{"formula": "Sn3S4Se2", "sg": "C2/m", "xc": "rVV10", "lowest optical phonon at the zone centre (negative if imaginary) [cm⁻¹]": 43.68}
{"formula": "Au2Ni2AsP", "sg": "P4mm", "xc": "DFT (PBEsol)", "resistivity times mean free path, ρλ (along c) [10⁻¹⁶ Ω m²]": 10.78}
{"formula": "Nb3As", "sg": "Pm-3n", "xc": "DFT (PBEsol)", "remark": "without LO-TO splitting", "top optical phonon [cm⁻¹]": 276}
{"formula": "P", "sg": "P2/m", "case": "+0.5% uniaxial strain along [010]", "xc": "r2SCAN+D3(BJ)", "longest distance from P to its first shell of neighbours [Å]": 2.248, "mean transverse strain [%]": -0.193}
{"formula": "TaAl2", "sg": "P6222", "case": "at 10 GPa", "xc": "hybrid DFT (HSE06)", "calculated band gap [eV]": 0.00}
{"formula": "ZnGa2SiO6", "sg": "P-3m1", "xc": "r2SCAN+D3(BJ)", "density [g/cm³]": 5.176, "mean distance to the nearest neighbour [Å]": 1.850, "lattice constant a [Å]": 2.939, "lattice constant c [Å]": 14.10, "mean distance from the Si site to its 6 nearest neighbours [Å]": 1.887}
{"formula": "InAl4Sb5", "sg": "Imm2", "case": "(001) in-plane biaxial strain of +3%, no out-of-plane cell relaxation", "xc": "hybrid DFT (HSE06)", "calculated band gap [eV]": 1.23}
{"formula": "Pt2AuZn3", "sg": "P4/mmm", "case": "at 4.5 GPa", "xc": "hybrid DFT (HSE06)", "volume [Å³ per atom]": 14.5}
{"formula": "TiSi4C5", "sg": "R3m", "xc": "DFT (PBEsol)", "hole mass (harmonic mean over directions) [m_e]": 0.734, "shear modulus (Hill average) [GPa]": 87.51, "Young's modulus (Hill average) [GPa]": 230.3, "elastic constant C11 [GPa]": 427.3, "elastic constant C12 [GPa]": 114.5}
{"formula": "In4Ga2NPSb4", "sg": "Pmm2", "xc": "DFT (PBEsol)", "remark": "doubtful: the cell and its end members may not have kept one structure", "energy of mixing from In6NPSb4 and Ga6NPSb4 in the Pmm2 structure [meV/atom]": 45.58}
{"formula": "Ga2GeS", "sg": "I-42d", "xc": "DFT (PBEsol)", "energy of formation [eV per atom]": -0.31}
{"formula": "LiCa2NS", "sg": "P4/mmm", "xc": "CAM-B3LYP", "calculated band gap [eV]": 5.05}
{"formula": "LaRuIrP2", "sg": "I-4m2", "xc": "hybrid DFT (HSE06)", "lowest optical phonon at the zone centre (negative if imaginary) [cm⁻¹]": 80.21}
{"formula": "SrHOI", "sg": "P63mc", "case": "(0001) in-plane biaxial strain of -3%, no out-of-plane cell relaxation", "xc": "hybrid DFT (HSE06)", "calculated band gap [eV]": 4.62}
{"formula": "Ir5Cd", "sg": "P4/mmm", "xc": "hybrid DFT (HSE06)", "remark": "without LO-TO splitting", "top optical phonon [cm⁻¹]": 210}
{"formula": "NbTa7", "sg": "P4/mmm", "xc": "DFT (r2SCAN)", "calculated band gap [eV]": 0.00}
{"formula": "LiSr2AgSb2", "sg": "P-6m2", "xc": "DFT (PBEsol)", "energy of formation [eV per atom]": -0.86}
{"formula": "W5Ru3", "sg": "P-4m2", "xc": "DFT (r2SCAN)", "energy of formation [eV per atom]": 0.11}
{"formula": "RbSc2F7", "sg": "Cmmm", "xc": "PET-MAD-S 1.6 (machine-learned potential)", "bulk modulus [GPa]": 81}
{"formula": "MgSiO3", "sg": "R32", "xc": "DFT (PBEsol)", "mean electron mass [electron masses]": 0.38}
{"formula": "HfTiLi2", "sg": "P4mm", "case": "with the lattice vectors of HfTiAg2", "xc": "DFT (PBEsol)", "density of states within about 0.2 eV of the Fermi level [states/eV per atom]": 0.837, "mean Fermi velocity [10⁵ m/s]": 3.093, "Drude plasma energy (mean over directions) [eV]": 3.703, "Drude plasma energy (in the basal plane) [eV]": 3.908, "Drude plasma energy (along c) [eV]": 3.255, "resistivity times mean free path, ρλ (mean over directions) [10⁻¹⁶ Ω m²]": 12.74}
{"formula": "NbAu2", "sg": "P6/mmm", "xc": "hybrid DFT (HSE06)", "density of states within about 0.4 eV of the Fermi level [states/eV per atom]": 0.241}
{"formula": "Rb2K2SeS", "sg": "Pmn21", "xc": "hybrid DFT (HSE06)", "density [g/cm³]": 2.871, "mean distance to the nearest neighbour [Å]": 3.275, "lattice constant a [Å]": 5.088, "lattice constant b [Å]": 8.452, "lattice constant c [Å]": 9.688, "mean distance from S to its 9 nearest neighbours [Å]": 3.413}
{"formula": "CrSnO2", "sg": "P63/mmc", "case": "-0.75% biaxial strain in the (11-20) plane", "xc": "DFT (r2SCAN)", "strain normal to the (11-20) plane [%]": 0.573}